| Formula | Symmetry | Functional | Volume [Å³ per atom] |
|---|---|---|---|
| ScCr5 | C2/m | PBEsol | 12 |